Computed values

## wurtzite GaN (P63mc), P on N's site next to a vacancy of N, charge +3, Cs symmetry
r2SCAN results
interatomic distance d_P–Ga from the defect P, averaged over 4 adjacent Ga atoms: 2.216 Å
total spin magnetic moment: 0 Bohr magnetons